Crystal	Case	Method	Remark	Result
SiMe2Cl2 adsorbed on α-cristobalite SiO2(101) with 4.9 single silanols per nm²	molecularly adsorbed at 0.61 per nm²	r²SCAN+rVV10	-	net Bader charge on the adsorbate 0.04 e; vacuum level shift on adsorption -0.02 eV
Zr(NMe2)4 adsorbed on fluorinated monoclinic HfO2(-111), with 18.3 F per nm²	molecularly adsorbed at 0.76 per nm²	r²SCAN+rVV10	the surface is metastable, as it has a lower form; a bond of the surface opens	net Bader charge on the adsorbate 0.47 e; vacuum level shift on adsorption -2.09 eV
SiCH3 adsorbed on the Si-terminated (112) surface of tetragonal WSi2	-	rev-vdW-DF2	-	net Bader charge on the adsorbate 0.17 e; work function change on adsorption (one adsorbate per 1.24 nm²) -0.39 eV; highest harmonic wavenumber of the adsorbate 3033 cm-1
CCH2CHC/Ru(0001) adsorption system	-	rev-vdW-DF2	-	net Bader charge on the adsorbate -0.89 e; work function change on adsorption (one adsorbate per 1.02 nm²) -0.47 eV; highest harmonic wavenumber of the adsorbate 3031 cm-1
SiBrCH3(ads) on hex. MoSi2(10-11) (Si-term.)	-	rev-vdW-DF2	some starts fell apart, so it may be short-lived	net Bader charge on the adsorbate -0.03 e; work function change on adsorption (one adsorbate per 1.07 nm²) -0.17 eV; highest harmonic wavenumber of the adsorbate 3032 cm-1
N2H4 adsorbed on Mo(110) precovered with 1.7 (Cp) per nm²	1.75 nm² cell	rev-vdW-DF2	-	net Bader charge on the adsorbate -0.03 e; work function change on adsorption -0.46 eV; highest harmonic wavenumber of the adsorbate 3319 cm-1
AsMe3 adsorbed on bare Cu(111)	molecularly adsorbed at 1.14 per nm²	r²SCAN+rVV10	-	net Bader charge on the adsorbate 0.22 e; work function change on adsorption -1.34 eV
Si/Ti-terminated Ti5Si3(0001) with adsorbed SiHI	-	rev-vdW-DF2	the program warned about an electronic state	net Bader charge on the adsorbate -0.92 e; work function change on adsorption (one adsorbate per 1.44 nm²) 0.19 eV; highest harmonic wavenumber of the adsorbate 1668 cm-1
Si2H6 adsorbate on a hydroxylated Y2O3(111) surface (bixbyite structure) with a bridging OH coverage of 3.1 per nm²	molecularly adsorbed at 0.52 per nm²	r²SCAN+rVV10	some Bader basins are ill defined	net Bader charge on the adsorbate -0.01 e
HF adsorbed on bare Ni(100)	coverage 1.04 per nm², intact	r²SCAN+rVV10	-	net Bader charge on the adsorbate -0.07 e; work function change on adsorption -0.03 eV; magnitude of the adsorbate's Hirshfeld spin moment 0.01 μB
SiOC(CH3)(CHC(CH3)(O)) adsorbed on Ru/Si-terminated CsCl-type RuSi(110)	-	rev-vdW-DF2	-	net Bader charge on the adsorbate 0.28 e; work function change on adsorption (one adsorbate per 0.97 nm²) -1.51 eV; highest harmonic wavenumber of the adsorbate 3099 cm-1
CH3CCHC(CH2)O_ad on the mixed Co–Si termination of CoSi(100) already covered by Si adatoms at an areal density of 15.4 nm⁻²	slab cell with a surface area of 1.17 nm²	rev-vdW-DF2	the surface itself rearranges	net Bader charge on the adsorbate -2.47 e; work function change on adsorption -0.20 eV; highest harmonic wavenumber of the adsorbate 3026 cm-1
MoO2Cl2 on clean C54-TiSi2(001)	molecularly adsorbed at 0.64 per nm²	r²SCAN+rVV10	partly dissociated, with a bond stretched by over 18%; the thin slab distorts; the surface is metastable, as it has a lower form; at best metastable, as a reacted form is lower in r2SCAN+rVV10	net Bader charge on the adsorbate -2.80 e; work function change on adsorption 0.47 eV
N/Ti-terminated TiN(100) with adsorbed Ti(HBr)(NH2)Br	-	rev-vdW-DF2	some starts fell apart, so it may be short-lived	net Bader charge on the adsorbate -0.13 e; work function change on adsorption (one adsorbate per 1.07 nm²) 0.34 eV; highest harmonic wavenumber of the adsorbate 3445 cm-1
O* on Ir(111) at an acac* precoverage of 1.9 nm⁻²	1.61 nm² cell, acac: acetylacetonate	rev-vdW-DF2	-	net Bader charge on the adsorbate -0.80 e; work function change on adsorption 0.10 eV; highest harmonic wavenumber of the adsorbate 488 cm-1
GaCl3 on unpassivated amorphous InGaZnO4	molecularly adsorbed at 0.86 per nm²	r²SCAN+rVV10	partly dissociated, with a bond stretched by over 18%; one small patch, and a learned potential made the glass	net Bader charge on the adsorbate 0.01 e; vacuum level shift on adsorption 0.44 eV